Rb2Se2Zn (Ibam, No. 72) was studied in the study of doping limits (r²SCAN+rVV10, against HSE06's band edges), where its p-type doping limit relative to the valence band maximum equals -0.08 eV, its n-type doping limit below the CBM equals 0.38 eV and its higher of the two doping limits, each measured into the gap from its band edge equals 0.38 eV. Rb4Lu2MgHfO8 (Pmma) was studied in DFT-HSE06, where its calculated Eg equals 5.3 eV. Within r²SCAN+rVV10, the K2Sc6Te9(2-1-12) surface (P-31m, No. 162) is found to have a WF of 3.6 eV. The (010) surface of Sc4Cr5MoO24 (Cmm2) was studied in HSE06, as a correction to r²SCAN+rVV10, where its HSE06 ionization potential equals 9.75 eV and its HSE06 electron affinity of the most stable surface equals 6.57 eV. Within DFT-r2SCAN, Bi2F4O (Cmcm, No. 63) is found to have a mass density of 8.17 g/cm³, an E_compound − E_competing phases of 71 meV atom⁻¹ and a cohesive energy (E_coh) of 3.83 eV per atom. Within a learned potential (on structures that it relaxed and DFT didn't), ordered Ta0.8Nb0.2C (I4/m, No. 87) (ion: H, by: interstitial, directions: 1) is found to have a MLFF-predicted migration energy Em of H_i along the easiest route of 0.39 eV. CsPt3Ga4 (P4/mmm) was studied in DFT-r2SCAN, where its formation energy from the elements equals -0.5 eV per atom. Within DFT-r2SCAN, sodium trisilicate (Aem2, No. 39) is found to have a calculated Eg of 5.2 eV. The (010) surface of GeSi15C16 (Pm) was studied in r²SCAN+rVV10, where its semilocal electron affinity χ = E_vac − EC equals 3.50 eV and its ionization potential (semilocal DFT) equals 5.91 eV. Within the study of adsorption in HSE06+D4 (starting from r²SCAN's structures), the AuCuO4Sr(010) surface (C2/c, No. 15) (slab: large) is found to have an OH adsorption energy (HSE06+D4) of 0.55 eV. Hg2P2Se6 (C2/m) was studied in r²SCAN+rVV10, where its mass density equals 5.73 g/cm³, its E_compound − E_competing phases equals 12 meV atom⁻¹ and its cohesive energy (E_coh) equals 2.64 eV per atom. In experiments on Hg2P2Se6 (monoclinic, C2/c), the density is 6.15 g/cm³ (calculated from X-ray cell). Interstitial Cu in Hg2GeTe2Se2 (C2) was studied in r²SCAN+rVV10 (remark: in a cell of 14 atoms), where its effective volume of one added copper atom equals 18.2 Å³. Within DFT-r2SCAN, CHfMg2N4Ti2 (R3m, No. 160) is found to have a mass density of 6.24 g/cm³, a cohesive energy (E_coh) of 6.03 eV per atom and an electronic density of states at the Fermi level N(EF) of 0.055 per eV per atom. Within DFT-r2SCAN, the (130) surface of YIrZn (Cmcm) is found to have a surface formation energy of 1.3 J m-2. Within DFT-r2SCAN, the iron(III) antimonate(22-1) surface (P2/c, No. 13) is found to have a surface formation energy of 1.1 J m-2. Within DFT-r2SCAN, Al2GeNi3 (P4/mmm, No. 123) is found to have a bulk modulus B0 of 170 GPa.